{"formula": "TaC", "sg": "Fm-3m", "case": "H trapped at a vacancy of C, H next to 6 Ta", "xc": "PBEsol on rescaled r²SCAN geometries", "remark": "not checked against measurements", "ZPE-uncorrected E_bind(H_i–vacancy) with attraction taken as positive [eV]": 2.14, "energy released when the vacancy captures an interstitial H atom (positive if exothermic, with r²SCAN zero-point correction) [eV]": 2.32}
{"formula": "second intermediate in the aqueous cleavage of the Si-C bond of SiF-CH2 at a corner of the cage Si4(CH2)6, whose other corners bear H (a cluster model of SiC) by water", "case": "3 further explicit waters, in pure water, associative path; at this point: adduct", "xc": "B3LYP-D4/C-PCM", "r(Si–C_leaving) [Å]": 1.993, "internuclear separation R(Si–O) of the new bond [Å]": 1.765, "angle subtended at the central atom by the added group and the leaving group [°]": 90}
{"formula": "breakup of surface-bound HCO into an adsorbed CO fragment and one hydrogen adatom on the scandium/silicon-terminated (010) face of ScSi (c the shortest axis, b the longest)", "xc": "optB88-vdW//rev-vdW-DF2", "remark": "not checked against measurements; the program warned about an electronic state", "reaction energy with each species adsorbed separately [eV]": 0.00}
{"formula": "cubic W (tungsten)", "sg": "#229", "case": "tensile axis ∥ [221], all other σij = 0", "xc": "r²SCAN", "transverse strain ε⊥ orthogonal to [1-10] and the load under an applied tensile strain of 1% [%]": -0.3, "transverse strain ε⊥ orthogonal to [1-10] and the load under an applied tensile strain of 2.5% [%]": -0.6, "transverse strain ε⊥ orthogonal to [1-10] and the load under an applied tensile strain of 5% [%]": -1.3, "transverse strain ε⊥ orthogonal to [1-10] and the load under an applied tensile strain of 7.5% [%]": -2.0, "transverse strain ε⊥ orthogonal to [1-10] and the load under an applied tensile strain of 10% [%]": -2.9, "transverse strain ε⊥ orthogonal to [1-10] and the load under an applied tensile strain of 12.5% [%]": -3.7}
{"formula": "Ru adatom on bare GaN(10-10)", "xc": "transition-state theory on HSE06//r²SCAN+rVV10 with r²SCAN+rVV10's prefactor", "remark": "the same calculation in r2SCAN+rVV10 missed its lab check on barriers", "k_hop,2 per path, second-easiest direction (T = 25 °C) [s⁻¹]": 7.7e-06, "k_hop,2 per path, second-easiest direction (T = 100 °C) [s⁻¹]": 0.025, "k_hop,2 per path, second-easiest direction (T = 250 °C) [s⁻¹]": 250, "k_hop,2 per path, second-easiest direction (T = 400 °C) [s⁻¹]": 41000}
{"formula": "amorphous InGaZnO_x (In/Ga/Zn molar ratio 4/1/1)", "case": "O atom (bonded to 4 In; 2.56 Å from the defect) at interstitial H (charge -1; as H on metal; nearest metals In at 1.8 Å, In at 2.0 Å, In at 2.4 Å, In at 3.2 Å and In at 3.6 Å)", "xc": "HSE06 on r²SCAN geometries", "remark": "such values missed their lab check; a learned potential made the glass; the structure isn't a minimum in HSE06; usually not the lowest form at this charge; includes a lasting rearrangement of the glass", "¹⁷O C_Q [MHz]": -1.41}
{"formula": "aqueous conversion of [Ce(HO2)2(OH)(H2O)4] (roughly square antiprismatic, doublet, ligand bound by 2 O and 1 OH, protonated at O and coordinated O) to [Ce(HO2)2(OH)(H2O)2] (pentagonal bipyramidal, doublet, ligand bound by 2 O and 2 OH, protonated at coordinated O ×2)", "case": "balanced by liquid water; ligand, in any protonation state: peroxide", "xc": "r²SCAN-D4/SMD//B3LYP-D4 with no outer waters", "remark": "not checked against measurements; Ce's f orbital was held fixed, which can move it by several kJ/mol", "standard Gibbs energy difference (products − reactants) at 25 °C [kJ/mol]": -17.9}
{"formula": "rock salt AlN with Y on 8.33% of the cation sites", "case": "stress-free, one quasi-random Al44Y4N48 cell", "xc": "HSE06 on r²SCAN+rVV10 geometries", "remark": "not checked against measurements", "valence band offset relative to the wurtzite phase (anion-aligned) [eV]": 0.72, "conduction-band offset relative to the wurtzite phase, aligned at the anions [eV]": -0.10}